## BN (P-6m2, no. 187), free-standing 2D crystal, 3L
DFT (LDA) results
E_vac − E_CBM: 1.8 eV
lab value: BN (cubic, F-43m): electron affinity = -0.3 eV